Computed values

Nb<sub>3</sub>Si<sub>3</sub>C<sub>5</sub> (Cm) by PBE (remark: doubtful: it includes the strain energy of another functional's geometry) → energy of formation 0.1 eV/atom
EuNi<sub>2</sub>Cd<sub>9</sub> intermetallic (P6/mmm) by PBE+U → energy of formation -0.1 eV/atom
FeNi<sub>2</sub>Cu intermetallic (R3m) by MACE-MPA-0 (machine-learned potential) → energy of formation 0.0 eV/atom
Ag<sub>3</sub>Cu<sub>3</sub>NAs (Pmmm) by PBE → energy of formation 0.6 eV/atom
ordered NiS<sub>0.5</sub>Se<sub>0.5</sub> (P-6m2) by PBEsol → energy of formation -0.3 eV/atom
thortveitite-type Cd2As2O7 (C2/m) by PBE → energy of formation -1.2 eV/atom
scandium bismuth iron oxide (ScBi<sub>2</sub>FeO<sub>6</sub>) (R3) by WC (remark: doubtful: it includes the strain energy of another functional's geometry) → energy of formation -1.8 eV/atom
GaInBN<sub>3</sub> (P3m1) by PET-OMAD-S (machine-learned potential) → energy of formation -0.2 eV/atom
Cu<sub>3</sub>S<sub>2</sub>Se (P3m1) by PBE → energy of formation -0.2 eV/atom
NbSeS (P-6m2) by rev-vdW-DF2 → energy of formation -1.0 eV/atom
Ti2GaAl (P4/mmm) by PBE → energy of formation -0.4 eV/atom
tin molybdenum sulfide (SnMoS<sub>4</sub>) (P3m1) by SCAN (remark: doubtful: it includes the strain energy of another functional's geometry) → energy of formation -0.5 eV/atom
yttrium aluminum phosphide (Y<sub>2</sub>AlP<sub>3</sub>) (P-6m2) by PET-MAD-S 1.6 (machine-learned potential) → energy of formation -1.1 eV/atom
t-HfO<sub>2</sub> by r2SCAN+rVV10 (remark: doubtful: it includes the strain energy of another functional's geometry) → energy of formation -3.9 eV/atom; vs experimental value: HfO2 (hafnia): formation enthalpy = -1113 kJ/mol (298.15 K)
MgCdAs<sub>2</sub>O<sub>7</sub> (C2) by PBE (remark: doubtful: it includes the strain energy of another functional's geometry) → energy of formation -1.5 eV/atom
cobalt platinum iridium silicide (Co<sub>2</sub>PtIrSi<sub>4</sub>) (Pm) by LDA → energy of formation -0.7 eV/atom
tin cadmium oxide (SnCdO<sub>2</sub>) (Amm2) by MACE-MPA-0 (machine-learned potential) (remark: doubtful: it includes the strain energy of another functional's geometry) → energy of formation -1.2 eV/atom
FeNiB2 (I-4m2) by PET-OMat-S (machine-learned potential) → energy of formation -0.3 eV/atom
Gd<sub>2</sub>SeP (R-3m) by r2SCAN (remark: doubtful: it includes the strain energy of another functional's geometry) → energy of formation -2.0 eV/atom
Hg3SeTe2 (C2221) by r2SCAN → energy of formation -0.2 eV/atom
Ti2CoCu (P4/mmm) by optB86b-vdW (remark: doubtful: it includes the strain energy of another functional's geometry) → energy of formation -0.2 eV/atom
CaNiO2 (R-3m) by PBE → energy of formation -1.7 eV/atom
barium niobium tin oxide (Ba<sub>2</sub>NbSnO<sub>6</sub>) (I4/m) by MACE-MPA-0 (machine-learned potential) → energy of formation -2.6 eV/atom
Li<sub>2</sub>AuAgSn<sub>2</sub> intermetallic (P-6m2) by LDA → energy of formation -0.4 eV/atom
Li2SO3 (Cc) by r2SCAN (remark: doubtful: it includes the strain energy of another functional's geometry) → energy of formation -1.9 eV/atom; vs experimental value: Li2SO3 (phase not stated): formation enthalpy = -281.3 kcal/mol (298 K)
Sr<sub>6</sub>N<sub>2</sub>PSb (P4/mmm) by PBE+D3(BJ) (remark: doubtful: it includes the strain energy of another functional's geometry) → energy of formation -1.0 eV/atom
Mn<sub>2</sub>FeNi intermetallic (P4/mmm) by PBE (remark: doubtful: it includes the strain energy of another functional's geometry) → energy of formation 0.1 eV/atom
potassium sodium copper antimonide (KNa<sub>4</sub>CuSb<sub>2</sub>) (R-3m) by r2SCAN (remark: doubtful: it includes the strain energy of another functional's geometry) → energy of formation -0.5 eV/atom
Ge2SbAlTe5 (P3m1) by LDA (remark: doubtful: it includes the strain energy of another functional's geometry) → energy of formation -0.1 eV/atom
nickel sodium fluoride (NiNaF<sub>3</sub>) (Pm-3m) by PBEsol (remark: doubtful) → energy of formation -2.0 eV/atom
Cd<sub>3</sub>SSe<sub>2</sub> (Immm) by r2SCAN → energy of formation -0.7 eV/atom
GaAl<sub>3</sub>As<sub>3</sub>Sb (Ima2) by PBEsol → energy of formation -0.3 eV/atom